Computed values

Within r2SCAN meta-GGA, Al3CoRu2 (P4/mmm, #123) is found to have a near-Fermi-level density of states (DOS, window half-width ≈ 0.4 eV) of 0.625 states/eV per atom.

The V_As^{0} defect in Sc3As2Te (I4/mmm, #139) (30-atom supercell, referenced to the pure elements) was studied in DFT-LDA (remark: doubtful: it includes the strain energy of another functional's geometry), where its formation energy equals 3.74 eV.

Within HSE06 hybrid DFT, Hf2TiVTa4Ge4 (Amm2) is found to have a cell volume per atom of 17.4 A^3/atom.

Ta2Nb (P-3m1) was studied in PET-MAD-S 1.6 (machine-learned potential), where its C44 equals 21.86 GPa, its Poisson's ratio (Voigt–Reuss–Hill average) equals 0.402, its isotropic aggregate VP equals 3.402 km/s, its shear sound speed (polycrystalline) equals 1.379 km/s and its Debye temperature ΘD from the average sound velocity equals 176.7 K.

The V_Al^{0} defect (site 3 of 3) in Al5InAs6 (P1, #1) (36-atom supercell, referenced to the pure elements) was studied in DFT (PBEsol), where its formation energy equals 3.92 eV.

Within HSE06 hybrid DFT, potassium nickel trichloride (KNiCl3) (C2/m, #12) (remark: doubtful: the run may have ended in a false, metastable or unconverged electronic or spin state) is found to have a theoretical band gap Eg of 0.98 eV.

A neutral Ir vacancy in FeIr4Al3 (P4/mmm) (32-atom cell) was studied in HSEsol, where its near-Fermi-level density of states (DOS, window half-width ≈ 0.4 eV) equals 0.126 states/eV per atom, its spin polarisation near the Fermi level equals 55.41 %, its net spin magnetic moment per cell equals 17.26 μB and its highest spin magnetic moment among all atomic sites equals 3.671 μB.

Within optB86b-vdW, WMgCa2N4 (Pmn21, #31) (remark: doubtful: it includes the strain energy of another functional's geometry) is found to have a ΔEf of -1.16 eV atom⁻¹.

Within HSE06 hybrid DFT, VPd9Sn2 (P4/mmm) is found to have a near-Fermi-level density of states (DOS, window half-width ≈ 0.4 eV) of 0.247 states/eV per atom, a spin polarisation near the Fermi level of 9.14 % and a highest spin magnetic moment among all atomic sites of 1.959 μB.

Within r2SCAN+D4, a 2D slab of LiCN4H2O (P-1, #2) (2L) is found to have an IP of 5.98 eV.

The Vac_Pt^{0} defect (site 2 of 2) in Pt3VTe8 (P-3m1, #164) (36 atoms/cell) was studied in DFT-LDA, where its near-Fermi-level density of states (DOS, window half-width ≈ 0.4 eV) equals 0.630 states/eV per atom, its spin polarisation near the Fermi level equals 34.81 %, its net spin magnetic moment per cell equals 4.622 μB and its highest spin magnetic moment among all atomic sites equals 1.662 μB.

Within r2SCAN meta-GGA, the (100) surface of YAu2Ga2 (I4/mmm) (4.0 Å film) is found to have an electron work function of 4.48 eV.

Within MACE-MPA-0 (machine-learned potential), the Ge_Ga defect in GaHf5Sb3 (P63/mcm, #193) (1/4 substitution) is found to have a substitutional energy of -0.20 eV.

Within GAM, the W_Sc defect (13-fold site) in RuHfSc4 (P4/mmm, #123) (1/16 substitution) (remark: doubtful: it includes the strain energy of another functional's geometry) is found to have a substitutional energy of 1.80 eV.

Within rev-vdW-DF2, Nb3SeS (Cmcm, #63) is found to have a near-Fermi-level density of states (DOS, window half-width ≈ 0.4 eV) of 0.545 states/eV per atom.

Within DFT (PBEsol), GaAlAg2S4 (C2/m, #12) is found to have a cell volume per atom of 19.6 A^3/atom.

Within r2SCAN+SOC, GaPd2Ba (R-3m, #166) is found to have a ΔEf of -0.72 eV atom⁻¹.

The (100) surface of calcium hexafluorotitanate (CaTiF6) (C2/m, #12) (12.3 Å thin film) was studied in HSE06 hybrid DFT, where its theoretical band gap Eg equals 6.83 eV.

Li3NaS4 (C222, #21) was studied in vdW-DF3-opt1, where its harmonic mean of the directional hole effective masses equals 0.748 m0.

Within DFT-LDA, the PtNp(010) surface (Cmcm, #63) (20.6 Å thin film) is found to have a magnetic moment of 1.96 μB/atom.

Within r2SCAN meta-GGA, the ScYN2(110) surface (I41/amd, #141) (9.9 Å thin film) is found to have an E_surf of 2.30 J/m^2.

Ga2Rh2Ge (P-3m1, #164) was studied in HISS, where its near-Fermi-level density of states (DOS, window half-width ≈ 0.4 eV) equals 0.342 states/eV per atom.

The I_Se defect (site 1 of 3) in Hg3CdSe4 (Pmn21, #31) (1/16 substitution) was studied in MACE-MPA-0 (machine-learned potential), where its substitutional energy equals -0.05 eV.

The (110) surface of Sr3Rh4Zn2 (C2/m) (8.0 Å film) was studied in r2SCAN meta-GGA, where its theoretical band gap Eg equals 0.00 eV.

A neutral vanadium-on-Ir antisite (site 1 of 2) in Ir6CrV (P-6m2, #187) (24-atom supercell, referenced to the pure elements) was studied in r2SCAN meta-GGA, where its formation energy equals -0.27 eV.

Within r2SCAN+SOC, the Ge_Si defect in RhTi2Si2 (P4/mbm, #127) (1/12 substitution) (remark: doubtful: it includes the strain energy of another functional's geometry) is found to have a substitutional energy of 0.56 eV.

The V_Au^{0} defect in AuRb4ICl2 (P2/m, #10) (32 atoms/cell) was studied in DFT (PBEsol), where its net spin magnetic moment per cell equals 1 μB and its highest spin magnetic moment among all atomic sites equals 0.017 μB.

Within DFT-LDA, Sc4CSeS2 (I4/mmm, #139) (remark: doubtful: the cell and its end members may not have kept one structure) is found to have a ΔE_mix vs. I4/mmm Sc4CS3 and I4/mmm Sc4CSe3 of 2.408 meV per atom.

Al2CS (I-42d, #122) was studied in PET-OMat-S+D3(BJ) (machine-learned potential), where its C44 equals 98.45 GPa, its Poisson's ratio (Voigt–Reuss–Hill average) equals 0.256, its isotropic aggregate VP equals 8.804 km/s, its shear sound speed (polycrystalline) equals 5.045 km/s and its Debye temperature ΘD from the average sound velocity equals 675.3 K.

lead sesquioxide (Pb2O3) (Pnma, #62) was studied in DFT (PBEsol), where its ΔEf equals -0.96 eV atom⁻¹. When Pb2O3 (P21/c) is measured, the formation enthalpy is -491.7 kJ/mol (298 K).

Within WC, the Cl_S defect in Pb3SSeTe (C2/m, #12) (1/6 substitution) is found to have a theoretical widest band gap in the vicinity of the Fermi level of 0.335 eV and a theoretical highest occupied to lowest unoccupied eigenvalue gap of 0.000 eV.

The V_Sb^{0} defect (3-fold site) in Sb4O5Br2 (P21/c, #14) (44-atom supercell, referenced to the pure elements) was studied in PET-OMat-S (machine-learned potential), where its formation energy equals 3.72 eV.